an M-phase (P21/c) Hf0.5Zr0.5O2 (001) film with 6 layers of metal ions and vacuum on both sides (Hf and Zr in alternate planes, 2×1 cell, bare, doped with 2 In for Hf and 1 O vacancy per 53 Å² cell, dopants in the outermost cation layer at the face with the lower vacuum level before doping) was studied in one-shot HSE06 on r2SCAN+rVV10 orbitals and geometries (remark: not checked against measurements; the k-mesh can miss a band edge), where its vacuum level minus VBM at the face whose vacuum level was higher before doping equals 8.82 eV, its ionization potential, face with the lower vacuum level before doping equals 8.29 eV, its electron affinity on the side that had the higher vacuum level in the undoped film equals 4.47 eV, its EA on the side with the lower vacuum level before dopant incorporation equals 3.94 eV and its computed E_gap (counting any surface states) equals 4.3 eV.
Within r2SCAN+rVV10, an unsupported 6-cation-layer (010) slab cleaved from ferroelectric o-Hf0.5Zr0.5O2 (Pca21) (polarization along c, Hf and Zr in alternating planes, 2×1 cell, clean surfaces, 2 Y substituting for Hf and 1 O vacancy per 53 Å² cell, dopants in the central layers) (remark: not checked against measurements; the k-mesh can miss a band edge) is found to have an ionisation energy on the higher-vacuum-level side of 8.08 eV, an E_vac − E_VBM at the surface with the lower E_vac of 7.94 eV, an EA (higher-vacuum-level surface) of 4.47 eV, a χ (surface with lower E_vac) of 4.33 eV and a computed E_gap (counting any surface states) of 3.6 eV.
an unsupported 8-cation-layer (011) slab cleaved from ferroelectric o-HfO2 (Pca21) (P ∥ c, 4 H2O(ads) per face and 1 H⁺ transferred (+ face → − face) per 37 Å² cell) was studied in r2SCAN+rVV10 (remark: the same calculation in HSE06 missed its lab check; some molecules are loosely bound and turn easily; sensitive to the arrangement of H; the k-mesh can miss a band edge), where its ionization energy from the bulk VBM at the negative polar surface equals 6.30 eV.
Within HSE06 on r2SCAN+rVV10 geometries, a free-standing ZrO2 slab (parent phase: non-polar orthorhombic Pbcn, orientation: (011), cation layers: 8) (Miller indices referred to a 5.0 × 5.6 × 5.2 Å cell, clean surface) (remark: this method missed its lab check; the Pbcn crystal isn't quite a minimum; it may have no barrier to the lower form; only metastable; the k-mesh can miss a band edge) is found to have a bulk-referenced ionization potential (average of the two surfaces) of 7.04 eV.
an unsupported 6-cation-layer slab model of the rutile (P42/mnm) TiO2 (110) surface (p(2×1), clean surfaces, 2 substitutional Sc at Ti sites with 1 O vacancy per 38 Å² cell, dopants in the surface cation layer) was studied in one-shot HSE06 on r2SCAN+rVV10 orbitals and geometries (remark: not checked against measurements; the k-mesh can miss a band edge), where its IP (surface near the dopants) equals 7.58 eV and its IP (far surface) equals 8.25 eV.
a free-standing (001) film of 6 cation layers cut from monoclinic (P21/c) ZrO2 (2×1 cell, bare, doped with 1 Ta for Zr and 1 N for O per 54 Å² cell, dopants in the outermost cation layer) was studied in r2SCAN+rVV10 (remark: not checked against measurements; the k-mesh can miss a band edge), where its IP (surface near the dopants) equals 7.54 eV, its IP (far surface) equals 7.80 eV, its electron affinity (E_vac − EC), near-dopant face equals 3.64 eV, its far-side electron affinity equals 3.90 eV and its computed E_gap (counting any surface states) equals 3.9 eV.
Within one-shot HSE06 on r2SCAN+rVV10 orbitals and geometries, a slab model of the tetragonal ZrO2 (101) surface (P42/nmc, free-standing, 6 cation layers) (indexing cell: 3.6 × 3.6 × 5.2 Å, surfaces: bare, defects per 45 Å² cell: 2 Sc_Zr and 1 V_O, dopant position: second cation layer) (remark: not checked against measurements; the doped film is only metastable; the k-mesh can miss a band edge) is found to have an IP (surface near the dopants) of 6.96 eV, an IP (far surface) of 7.88 eV, an electron affinity (E_vac − EC), near-dopant face of 1.46 eV, a far-side electron affinity of 2.39 eV and a computed E_gap (counting any surface states) of 5.5 eV.
Within one-shot HSE06 on r2SCAN+rVV10 orbitals and geometries, an M-phase (P21/c) Hf0.5Zr0.5O2 (-111) film with 6 layers of metal ions and vacuum on both sides (Hf/Zr alternating planes, non-passivated, 1 Ba_Hf and 1 V_O in each 44 Å² cell, dopants placed in the second cation layer) (remark: not checked against measurements; the k-mesh can miss a band edge) is found to have an IP (surface near the dopants) of 6.96 eV, an IP (far surface) of 7.58 eV, an electron affinity (E_vac − EC), near-dopant face of 2.04 eV, a far-side electron affinity of 2.67 eV and a computed E_gap (counting any surface states) of 4.9 eV.
a free-standing (011) film of 12 cation layers cut from antipolar orthorhombic (Pbca) Hf0.5Zr0.5O2 (indexed on a 10.0 × 5.2 × 5.1 Å cell, Hf and Zr in alternate planes, bare) was studied in r2SCAN+rVV10 (remark: not checked against measurements; the k-mesh can miss a band edge), where its ionisation energy on the higher-vacuum-level side equals 6.64 eV, its E_vac − E_VBM at the surface with the lower E_vac equals 6.51 eV, its EA (higher-vacuum-level surface) equals 2.45 eV, its χ (surface with lower E_vac) equals 2.33 eV and its computed E_gap (counting any surface states) equals 4.2 eV.
a free-standing (-111) film of 6 cation layers cut from monoclinic (P21/c) HfO2 (with 2 H2O taken up on each face, doped with 1 Ti for Hf per 44 Å² cell, dopants in the middle layers) was studied in one-shot HSE06 on r2SCAN+rVV10 orbitals and geometries (remark: not checked against measurements; sensitive to the arrangement of H; the k-mesh can miss a band edge), where its ionisation energy on the higher-vacuum-level side equals 7.27 eV, its E_vac − E_VBM at the surface with the lower E_vac equals 7.17 eV, its EA (higher-vacuum-level surface) equals 2.20 eV, its χ (surface with lower E_vac) equals 2.10 eV and its computed E_gap (counting any surface states) equals 5.1 eV.
an M-phase (P21/c) ZrO2 (-111) film with 6 layers of metal ions and vacuum on both sides (bare, 1 Sn substituting Zr per 44 Å² of cell area, dopants placed mid-slab) was studied in one-shot HSE06 on r2SCAN+rVV10 orbitals and geometries (remark: not checked against measurements; the k-mesh can miss a band edge), where its ionisation energy (mean of both faces) equals 7.59 eV, its electron affinity averaged over both surfaces equals 2.75 eV and its computed E_gap (counting any surface states) equals 4.8 eV.